Relaxed structures from a DFT study of these cases:
- the reaction Sr(CO)* + CO(g) → Sr(CO)2* at a top Sr atom (originally bonded to 7 F) on SrF2(111)
- the reaction Sr(CO)2* + 2 F* → Sr vacancy + SrF2(CO)2(g) at a top Sr atom (originally bonded to 7 F) on SrF2(111)
- the reaction Sr* + 2 F* → Sr vacancy + SrF2(g) at a top Sr atom (originally bonded to 7 F) on SrF2(111)
- the reaction Sr* + 2 F* + 2 CO(g) → Sr vacancy + SrF2(CO)2(g) at a top Sr atom (originally bonded to 7 F) on SrF2(111)
- the etch reaction SrF2(s) + 2 CO(g) → SrF2(CO)2(g) of bulk SrF2 (Fm-3m)
- a top Sr atom (originally bonded to 7 F) carrying 1 CO on SrF2(111)
- a top Sr atom (originally bonded to 7 F) carrying 2 CO on SrF2(111)

They can include metastable forms and reference structures, such as a clean host or a free molecule. Learned potentials proposed many of the starting structures, and made any amorphous part.

A slab (2 C, 54 F, 2 O and 27 Sr atoms), relaxed in r2SCAN+rVV10 with the first 18 atoms held:
85
Lattice="12.2258 0 0 6.1129 10.5879 0 0 0 27.5" pbc="T T F"
F 2.039 3.528 6.001
F 6.114 3.528 6.001
F 10.19 3.528 6
F 4.077 7.057 6.001
F 8.152 7.057 6.001
F 12.227 7.057 6.001
F 6.114 10.587 6.001
F 10.19 10.587 6
F 14.265 10.586 6.001
Sr 4.076 2.352 6.808
Sr 8.152 2.352 6.808
Sr 12.227 2.352 6.808
Sr 6.114 5.881 6.809
Sr 10.189 5.881 6.808
Sr 14.265 5.881 6.808
Sr 8.152 9.41 6.808
Sr 12.227 9.41 6.808
Sr 16.302 9.41 6.809
F 8.133 4.702 7.645
F 2.049 1.169 7.652
F 6.103 1.165 7.655
F 10.191 1.176 7.668
F 4.076 4.7 7.661
F 12.244 4.699 7.66
F 6.112 8.237 7.658
F 14.268 8.235 7.662
F 10.191 8.258 7.666
F 10.192 5.925 9.198
F 4.073 2.342 9.294
F 8.094 2.323 9.273
F 12.289 2.325 9.28
F 6.086 5.89 9.28
F 14.284 5.884 9.286
F 8.154 9.417 9.301
F 12.235 9.404 9.31
F 16.301 9.42 9.288
Sr 2.054 1.166 10.139
Sr 6.107 1.163 10.14
Sr 10.194 1.186 10.141
Sr 4.075 4.701 10.142
Sr 8.099 4.706 10.093
Sr 12.263 4.696 10.114
Sr 6.097 8.25 10.132
Sr 14.286 8.244 10.139
Sr 10.192 8.212 10.161
F 10.182 3.503 10.594
F 8.184 0.011 11.028
F 12.211 0.007 11.022
F 2.06 3.523 11.009
F 6.076 3.502 10.983
F 4.078 7.058 11.013
F 8.067 7.12 10.977
F 12.33 7.076 11.008
F 10.197 10.572 11.021
O 10.178 5.918 11.749
C 10.13 4.95 12.348
F 2.053 1.177 12.64
F 7.892 4.773 12.619
F 6.132 1.183 12.651
F 4.086 4.708 12.653
F 6.106 8.242 12.652
F 14.28 8.247 12.659
F 10.2 8.279 12.72
F 10.227 1.314 12.764
F 12.353 4.627 12.757
Sr 8.153 0.002 13.476
Sr 2.106 3.508 13.509
Sr 6.08 3.525 13.5
Sr 4.082 7.066 13.491
Sr 8.111 7.079 13.492
Sr 12.266 7.064 13.497
Sr 6.151 10.57 13.475
Sr 10.206 10.587 13.498
Sr 10.285 3.278 14.242
F 4.095 2.331 14.345
F 14.293 5.895 14.342
F 8.147 9.412 14.315
F 12.263 9.409 14.316
F 16.313 9.45 14.293
F 6.082 5.913 14.381
F 8.104 2.316 14.491
F 12.39 2.237 14.566
F 10.198 5.862 14.6
C 10.28 4.488 16.951
O 10.272 5.252 17.775

A slab (2 C, 54 F, 2 O and 27 Sr atoms), relaxed in r2SCAN+rVV10 with the first 18 atoms held:
85
Lattice="12.2258 0 0 6.1129 10.5879 0 0 0 27.5" pbc="T T F"
F 2.039 3.528 6.001
F 6.114 3.528 6.001
F 10.19 3.528 6
F 4.077 7.057 6.001
F 8.152 7.057 6.001
F 12.227 7.057 6.001
F 6.114 10.587 6.001
F 10.19 10.587 6
F 14.265 10.586 6.001
Sr 4.076 2.352 6.808
Sr 8.152 2.352 6.808
Sr 12.227 2.352 6.808
Sr 6.114 5.881 6.809
Sr 10.189 5.881 6.808
Sr 14.265 5.881 6.808
Sr 8.152 9.41 6.808
Sr 12.227 9.41 6.808
Sr 16.302 9.41 6.809
F 12.246 4.702 7.644
F 2.051 1.165 7.654
F 6.104 1.169 7.652
F 10.188 1.176 7.668
F 4.077 4.7 7.661
F 8.135 4.699 7.659
F 6.111 8.235 7.661
F 14.267 8.237 7.658
F 10.188 8.258 7.666
F 10.187 5.925 9.197
F 4.08 2.343 9.294
F 8.09 2.326 9.28
F 12.285 2.323 9.273
F 6.095 5.884 9.286
F 14.293 5.89 9.28
F 8.144 9.404 9.31
F 12.225 9.417 9.3
F 16.303 9.42 9.288
Sr 2.046 1.164 10.14
Sr 6.099 1.166 10.139
Sr 10.184 1.186 10.141
Sr 4.078 4.701 10.143
Sr 8.116 4.696 10.114
Sr 12.281 4.707 10.092
Sr 6.092 8.244 10.139
Sr 14.282 8.25 10.132
Sr 10.187 8.212 10.161
F 10.197 3.503 10.593
F 8.168 0.007 11.022
F 12.194 0.011 11.027
F 2.077 3.502 10.983
F 6.094 3.525 11.01
F 4.075 7.059 11.013
F 8.048 7.075 11.007
F 12.312 7.121 10.976
F 10.182 10.573 11.02
O 10.201 5.917 11.75
C 10.251 4.948 12.349
F 6.101 1.178 12.64
F 12.489 4.776 12.617
F 2.021 1.184 12.65
F 4.068 4.709 12.653
F 6.098 8.248 12.657
F 14.273 8.242 12.652
F 10.178 8.281 12.717
F 10.149 1.315 12.764
F 8.028 4.625 12.761
Sr 4.061 -0.001 13.498
Sr 12.225 0.003 13.476
Sr 2.073 3.525 13.5
Sr 6.047 3.507 13.51
Sr 8.113 7.066 13.496
Sr 12.267 7.08 13.493
Sr 16.297 7.066 13.491
Sr 14.228 10.569 13.476
Sr 10.091 3.277 14.244
F 4.058 2.33 14.344
F 6.087 5.896 14.342
F 8.115 9.411 14.311
F 12.231 9.412 14.314
F 16.292 9.451 14.291
F 14.296 5.914 14.383
F 12.273 2.317 14.49
F 7.988 2.233 14.571
F 10.183 5.867 14.6
C 10.135 4.494 16.953
O 10.161 5.263 17.772

A slab (2 C, 54 F, 2 O and 27 Sr atoms), relaxed in r2SCAN+rVV10 with the first 18 atoms held:
85
Lattice="12.2258 0 0 6.1129 10.5879 0 0 0 27.5" pbc="T T F"
F 2.039 3.528 6.001
F 6.114 3.528 6.001
F 10.19 3.528 6
F 4.077 7.057 6.001
F 8.152 7.057 6.001
F 12.227 7.057 6.001
F 6.114 10.587 6.001
F 10.19 10.587 6
F 14.265 10.586 6.001
Sr 4.076 2.352 6.808
Sr 8.152 2.352 6.808
Sr 12.227 2.352 6.808
Sr 6.114 5.881 6.809
Sr 10.189 5.881 6.808
Sr 14.265 5.881 6.808
Sr 8.152 9.41 6.808
Sr 12.227 9.41 6.808
Sr 16.302 9.41 6.809
F 12.246 4.703 7.642
F 2.051 1.164 7.654
F 6.105 1.169 7.651
F 10.187 1.177 7.668
F 4.077 4.7 7.661
F 8.135 4.699 7.661
F 6.111 8.235 7.662
F 14.266 8.237 7.658
F 10.188 8.258 7.665
F 10.187 5.926 9.197
F 4.081 2.343 9.294
F 8.088 2.326 9.281
F 12.286 2.323 9.272
F 6.096 5.883 9.287
F 14.295 5.891 9.279
F 8.143 9.403 9.311
F 12.224 9.419 9.3
F 16.303 9.42 9.289
Sr 2.045 1.163 10.139
Sr 6.099 1.166 10.139
Sr 10.184 1.186 10.142
Sr 4.079 4.701 10.142
Sr 8.118 4.695 10.117
Sr 12.282 4.708 10.088
Sr 6.092 8.243 10.141
Sr 14.282 8.251 10.132
Sr 10.186 8.212 10.16
F 10.199 3.504 10.585
F 8.167 0.007 11.022
F 12.192 0.011 11.028
F 2.079 3.5 10.979
F 6.095 3.526 11.013
F 4.074 7.059 11.013
F 8.048 7.071 11.011
F 12.309 7.125 10.972
F 10.181 10.572 11.019
O 10.204 5.908 11.752
C 10.264 4.94 12.35
F 2.018 1.183 12.648
F 6.097 1.179 12.639
F 12.506 4.793 12.6
F 4.064 4.71 12.652
F 6.098 8.248 12.659
F 14.272 8.242 12.651
F 10.176 8.277 12.717
F 10.141 1.32 12.769
F 8.038 4.614 12.778
Sr 12.221 0.006 13.475
Sr 2.069 3.526 13.494
Sr 6.042 3.507 13.512
Sr 8.114 7.062 13.499
Sr 12.267 7.083 13.49
Sr 16.295 7.066 13.492
Sr 10.17 10.586 13.497
Sr 14.224 10.569 13.475
F 4.052 2.33 14.343
Sr 10.069 3.282 14.257
F 6.084 5.895 14.335
F 8.113 9.411 14.311
F 12.227 9.415 14.311
F 16.289 9.453 14.288
F 14.292 5.914 14.388
F 12.265 2.326 14.479
F 7.973 2.226 14.581
F 10.193 5.861 14.597
C 10.968 4.446 16.835
O 11.471 5.176 17.525

A slab (2 C, 54 F, 2 O and 27 Sr atoms), relaxed in r2SCAN+rVV10 with the first 18 atoms held:
85
Lattice="12.2258 0 0 6.1129 10.5879 0 0 0 27.5" pbc="T T F"
F 2.039 3.528 6.001
F 6.114 3.528 6.001
F 10.19 3.528 6
F 4.077 7.057 6.001
F 8.152 7.057 6.001
F 12.227 7.057 6.001
F 6.114 10.587 6.001
F 10.19 10.587 6
F 14.265 10.586 6.001
Sr 4.076 2.352 6.808
Sr 8.152 2.352 6.808
Sr 12.227 2.352 6.808
Sr 6.114 5.881 6.809
Sr 10.189 5.881 6.808
Sr 14.265 5.881 6.808
Sr 8.152 9.41 6.808
Sr 12.227 9.41 6.808
Sr 16.302 9.41 6.809
F 8.133 4.702 7.644
F 2.05 1.168 7.651
F 6.102 1.164 7.653
F 10.191 1.176 7.668
F 4.076 4.7 7.661
F 12.244 4.7 7.658
F 6.112 8.237 7.66
F 14.268 8.235 7.662
F 10.191 8.259 7.666
F 10.191 5.93 9.197
F 4.073 2.342 9.293
F 8.089 2.321 9.272
F 12.293 2.323 9.278
F 6.086 5.893 9.28
F 14.285 5.886 9.286
F 8.153 9.416 9.302
F 12.235 9.403 9.31
F 16.301 9.42 9.289
Sr 2.055 1.165 10.138
Sr 6.104 1.163 10.136
Sr 10.194 1.188 10.139
Sr 4.076 4.702 10.141
Sr 8.098 4.707 10.092
Sr 12.264 4.697 10.113
Sr 14.285 8.243 10.139
Sr 6.097 8.251 10.135
Sr 10.192 8.208 10.164
F 10.182 3.505 10.561
F 8.186 0.011 11.024
F 12.207 0.01 11.024
F 2.064 3.522 11.005
F 6.074 3.501 10.981
F 4.079 7.061 11.015
F 8.067 7.12 10.982
F 12.327 7.076 11.01
F 10.197 10.567 11.021
O 10.176 5.893 11.758
C 10.13 4.918 12.347
F 2.056 1.176 12.636
F 6.129 1.183 12.645
F 7.884 4.775 12.615
F 12.366 4.635 12.745
F 4.087 4.715 12.651
F 6.103 8.247 12.659
F 14.282 8.249 12.659
F 10.199 8.267 12.726
F 10.225 1.334 12.778
Sr 8.147 0.003 13.463
Sr 2.11 3.51 13.504
Sr 6.075 3.527 13.497
Sr 4.082 7.071 13.495
Sr 8.112 7.072 13.497
Sr 12.264 7.053 13.501
Sr 6.152 10.579 13.475
Sr 10.204 10.582 13.497
F 4.095 2.327 14.341
Sr 10.29 3.28 14.285
F 14.298 5.898 14.342
F 8.146 9.412 14.313
F 12.264 9.41 14.308
F 16.309 9.475 14.312
F 6.078 5.915 14.382
F 8.086 2.314 14.499
F 12.407 2.246 14.56
F 10.202 5.804 14.597
C 9.793 1.417 16.614
O 9.334 0.608 17.242

A slab (2 C, 54 F, 2 O and 27 Sr atoms), relaxed in r2SCAN+rVV10 with the first 18 atoms held:
85
Lattice="12.2258 0 0 6.1129 10.5879 0 0 0 27.5" pbc="T T F"
F 2.039 3.528 6.001
F 6.114 3.528 6.001
F 10.19 3.528 6
F 4.077 7.057 6.001
F 8.152 7.057 6.001
F 12.227 7.057 6.001
F 6.114 10.587 6.001
F 10.19 10.587 6
F 14.265 10.586 6.001
Sr 4.076 2.352 6.808
Sr 8.152 2.352 6.808
Sr 12.227 2.352 6.808
Sr 6.114 5.881 6.809
Sr 10.189 5.881 6.808
Sr 14.265 5.881 6.808
Sr 8.152 9.41 6.808
Sr 12.227 9.41 6.808
Sr 16.302 9.41 6.809
F 10.192 1.165 7.65
F 4.076 4.694 7.648
F 8.143 4.71 7.611
F 12.237 4.707 7.649
F 14.261 8.236 7.628
F 2.009 1.192 7.671
F 6.141 1.194 7.667
F 6.122 8.241 7.65
F 10.186 8.2 7.67
F 4.083 2.344 9.278
F 8.267 2.414 9.336
F 10.192 5.751 9.338
F 6.08 5.904 9.253
F 14.281 5.88 9.267
F 8.16 9.406 9.28
F 12.211 9.417 9.273
F 16.311 9.398 9.269
F 12.101 2.425 9.361
Sr 10.191 1.072 10.13
Sr 2.042 1.171 10.149
Sr 8.043 4.767 10.06
Sr 12.319 4.755 10.13
Sr 14.26 8.234 10.09
Sr 6.113 1.196 10.158
Sr 4.089 4.688 10.158
Sr 6.134 8.237 10.167
Sr 10.171 8.219 10.164
F 12.231 0.014 10.95
F 2.037 3.519 10.939
F 12.239 7.057 10.919
F 16.297 7.062 10.912
F 14.27 10.574 10.913
F 6.138 3.558 10.992
F 8.133 7.02 11.004
F 10.191 10.581 10.962
F 8.682 4.384 12.265
F 10.214 1.355 12.542
F 12.082 4.591 12.534
F 14.264 8.229 12.52
F 2.053 1.165 12.592
F 6.131 1.175 12.58
F 4.035 4.678 12.573
F 10.193 8.207 12.592
F 6.106 8.308 12.584
Sr 12.252 7.053 13.411
Sr 16.28 7.073 13.373
Sr 14.261 10.552 13.392
Sr 0.017 0.024 13.478
Sr 2.056 3.51 13.454
Sr 10.199 10.575 13.469
Sr 6.29 3.546 13.588
Sr 8.227 6.896 13.595
F 6.024 5.939 13.904
Sr 10.113 3.544 14.032
F 4.123 2.352 14.243
F 14.246 5.87 14.18
F 12.248 9.39 14.204
F 16.289 9.438 14.197
F 12.33 2.343 14.35
F 8.163 9.378 14.257
F 8.125 2.084 14.389
F 10.409 6.001 14.396
F 8.097 4.731 14.847
C 9.992 0.945 16.211
C 9.83 4.475 16.81
O 9.363 0.403 16.971
O 9.449 5.176 17.604

A molecule (2 C, 2 F, 2 O and 1 Sr atoms), relaxed in r2SCAN+rVV10:
7
pbc="F F F"
Sr -0.048 0.088 0.113
F 1.841 -0.905 0.38
F -1.338 0.004 -1.607
C -2.688 -1.039 0.255
O -3.672 -1.379 -0.17
C 2.396 1.562 0.456
O 3.509 1.67 0.575
